At the PBEsol level, the (11-20) surface of GeS [R3m] (5.6 Å film) shows a specific surface energy of 0.4 J/m^2.

According to MACE-MPA-0 (machine-learned potential), the (100) surface plane of tetragonal GaAl2As3 [I-4m2] (4.0-Å-thick slab) has a specific surface energy of 0.6 J/m^2.

At the vdW-DF-C09 level, the (001) surface plane of orthorhombic SrZnO2 (strontium zinc oxide) [Pnma] (11.3-Å-thick slab) (remark: doubtful: it includes the strain energy of another functional's geometry) shows a specific surface energy of 1.4 J/m^2.

According to PBE, the (010) surface plane of monoclinic Sc2Sb2SeTe5 [Cm] (4.0-Å-thick slab) (remark: doubtful: it includes the strain energy of another functional's geometry) has a specific surface energy of 0.2 J/m^2.